Calculated properties

According to DFT-PBEsol, In₄AlN₄As [R3m, No. 160] (+2.4% uniaxial strain along [0001]) has a σ (uniaxial, tension positive) of 2.252 GPa.
According to DFT-PBEsol, intermetallic NdNiAl₂ [Cmcm, No. 63] (-1% uniaxial strain along [001]) has a σ (uniaxial, tension positive) of -0.793 GPa.
According to DFT-r2SCAN, intermetallic TiCr₅Ga₂ [P4̄m2, No. 115] (-1.5% uniaxial strain along [100]) (remark: doubtful) has a σ (uniaxial, tension positive) of -2.825 GPa.
According to DFT-r2SCAN, Pd2AlSn [P21/c] (-2.4% uniaxial strain along [001], other dimensions held) has a σ (uniaxial, tension positive) of -4.941 GPa.
According to DFT-r2SCAN, BaCu3O4 [Cmmm] (+0.75% uniaxial strain along [001]) has a σ (uniaxial, tension positive) of 0.479 GPa.
According to DFT-r2SCAN, the scandium gallium fluoride Sc₂GaF₉ [P3̄m1, No. 164] (-3.6% uniaxial strain along [0001], other dimensions held) has a σ (uniaxial, tension positive) of -5.206 GPa.
According to DFT-PBEsol, LaGa6Al [P4/mmm] (+1% uniaxial strain along [110]) has a σ (uniaxial, tension positive) of -0.318 GPa.
According to DFT-PBEsol, HfO2 [Pbcn] (+1.5% uniaxial strain along [001], other dimensions held) has a σ (uniaxial, tension positive) of 4.506 GPa.
According to DFT-PBEsol, rhombohedral lanthanum ferrite [R3̄c, No. 167] (+2% uniaxial strain along [11-20]) (remark: doubtful) has a σ (uniaxial, tension positive) of 3.369 GPa.
According to DFT-PBEsol, Pd6NiBi [P4/mmm] (+1% uniaxial strain along [001]) has a σ (uniaxial, tension positive) of 0.548 GPa.
According to DFT-r2SCAN, Lu3ScSb4 [Pm-3m] (-1.5% uniaxial strain along [111]) has a σ (uniaxial, tension positive) of -0.758 GPa.
According to DFT-r2SCAN, antiperovskite Ti₃AlN (+3.6% uniaxial strain along [001]) has a σ (uniaxial, tension positive) of 1.070 GPa.